Simulation summary

When ZrPd2Cd (Fm-3m) is calculated with PBEsol, the electronic DOS in a window of about ±0.2 eV centered on the Fermi energy is 0.643 states/eV per atom, the Fermi velocity averaged over the Fermi surface is 5.018 10⁵ m/s, the arithmetic mean of the Voigt and Reuss shear moduli is 35.84 GPa, the polycrystalline Young's modulus (Hill) is 99.77 GPa, the c11 is 172.1 GPa and the c12 is 144.7 GPa.